scalar-relativistic ωB97M-V run on free pair of neutral nitrogen and magnesium atoms, head-on impact, CM-frame energies, lowest electronic state obtained (remark: not checked against measurements) finished: distance of closest approach at 1000 eV = 0.2884 Å, distance of closest approach at 3000 eV = 0.1602 Å
scalar-relativistic PBE0 run on free pair of neutral nitrogen and bismuth atoms, head-on impact, CM-frame energies, lowest electronic state obtained (remark: not checked against measurements; lacks spin-orbit coupling, which matters here) finished: distance of closest approach at 1 eV = 1.554 Å, distance of closest approach at 3 eV = 1.496 Å, distance of closest approach at 10 eV = 1.368 Å, distance of closest approach at 30 eV = 1.191 Å, distance of closest approach at 100 eV = 0.943 Å, distance of closest approach at 300 eV = 0.711 Å
scalar-relativistic Hartree-Fock run on free pair of neutral neon and lutetium atoms, head-on impact, CM-frame energies, lowest electronic state obtained (remark: not checked against measurements) finished: distance of closest approach at 1 eV = 2.153 Å, distance of closest approach at 3 eV = 1.796 Å, distance of closest approach at 10 eV = 1.493 Å, distance of closest approach at 30 eV = 1.231 Å, distance of closest approach at 100 eV = 0.938 Å, distance of closest approach at 300 eV = 0.711 Å
scalar-relativistic ωB97M-V run on free pair of neutral niobium and tungsten atoms, head-on impact, CM-frame energies, lowest electronic state obtained (remark: not checked against measurements) finished: distance of closest approach at 300 eV = 0.935 Å, distance of closest approach at 1000 eV = 0.706 Å, distance of closest approach at 3000 eV = 0.520 Å
scalar-relativistic MP2 run on free pair of neutral bromine and xenon atoms, head-on impact, CM-frame energies, lowest electronic state obtained (remark: not checked against measurements) finished: distance of closest approach at 1 eV = 2.481 Å, distance of closest approach at 3 eV = 2.215 Å, distance of closest approach at 10 eV = 1.889 Å, distance of closest approach at 30 eV = 1.569 Å, distance of closest approach at 100 eV = 1.235 Å, distance of closest approach at 300 eV = 0.946 Å
scalar-relativistic ωB97M-V run on an isolated pair of neutral O and In atoms, lowest electronic state found, head-on collision, by centre-of-mass energy (remark: not checked against measurements) finished: distance of closest approach at 1000 eV = 0.4637 Å, distance of closest approach at 3000 eV = 0.2994 Å
scalar-relativistic CCSD(T) run on an isolated pair of neutral Kr and Mo atoms, lowest electronic state found, head-on collision, by centre-of-mass energy (remark: not checked against measurements) finished: distance of closest approach at 3000 eV = 0.4602 Å
scalar-relativistic LDA run on free pair of neutral gallium and gold atoms, head-on impact, CM-frame energies, lowest electronic state obtained (remark: not checked against measurements) finished: distance of closest approach at 1000 eV = 0.672 Å, distance of closest approach at 3000 eV = 0.4964 Å
scalar-relativistic LDA run on free pair of neutral bromine and cesium atoms, head-on impact, CM-frame energies, lowest electronic state obtained (remark: not checked against measurements) finished: distance of closest approach at 1 eV = 2.118 Å, distance of closest approach at 3 eV = 2.032 Å, distance of closest approach at 10 eV = 1.836 Å, distance of closest approach at 30 eV = 1.563 Å, distance of closest approach at 100 eV = 1.236 Å, distance of closest approach at 300 eV = 0.946 Å
scalar-relativistic LDA run on free pair of neutral helium and tantalum atoms, head-on impact, CM-frame energies, lowest electronic state obtained (remark: not checked against measurements) finished: distance of closest approach at 300 eV = 0.4688 Å, distance of closest approach at 1000 eV = 0.2962 Å, distance of closest approach at 3000 eV = 0.1823 Å
scalar-relativistic Hartree-Fock run on free pair of neutral helium and nickel atoms, head-on impact, CM-frame energies, lowest electronic state obtained (remark: not checked against measurements) finished: distance of closest approach at 1000 eV = 0.2216 Å, distance of closest approach at 3000 eV = 0.1218 Å
scalar-relativistic Hartree-Fock run on free pair of neutral krypton and antimony atoms, head-on impact, CM-frame energies, lowest electronic state obtained (remark: not checked against measurements) finished: distance of closest approach at 1000 eV = 0.687 Å, distance of closest approach at 3000 eV = 0.4814 Å
scalar-relativistic CCSD(T) run on free pair of neutral sodium and rhodium atoms, head-on impact, CM-frame energies, lowest electronic state obtained (remark: not checked against measurements) finished: distance of closest approach at 1000 eV = 0.4947 Å, distance of closest approach at 3000 eV = 0.3266 Å
scalar-relativistic r²SCAN run on free pair of neutral neon and zinc atoms, head-on impact, CM-frame energies, lowest electronic state obtained (remark: not checked against measurements) finished: distance of closest approach at 1 eV = 1.963 Å, distance of closest approach at 3 eV = 1.632 Å, distance of closest approach at 10 eV = 1.330 Å, distance of closest approach at 30 eV = 1.094 Å, distance of closest approach at 100 eV = 0.852 Å, distance of closest approach at 300 eV = 0.622 Å
scalar-relativistic Hartree-Fock run on free pair of neutral oxygen and phosphorus atoms, head-on impact, CM-frame energies, lowest electronic state obtained (remark: not checked against measurements) finished: distance of closest approach at 1 eV = 1.197 Å, distance of closest approach at 3 eV = 1.154 Å, distance of closest approach at 10 eV = 1.061 Å, distance of closest approach at 30 eV = 0.929 Å, distance of closest approach at 100 eV = 0.742 Å, distance of closest approach at 300 eV = 0.515 Å
scalar-relativistic CCSD(T) run on free pair of neutral scandium and osmium atoms, head-on impact, CM-frame energies, lowest electronic state obtained (remark: not checked against measurements; lacks spin-orbit coupling, which matters here) finished: distance of closest approach at 1 eV = 1.610 Å, distance of closest approach at 3 eV = 1.551 Å, distance of closest approach at 10 eV = 1.433 Å, distance of closest approach at 30 eV = 1.272 Å, distance of closest approach at 100 eV = 1.052 Å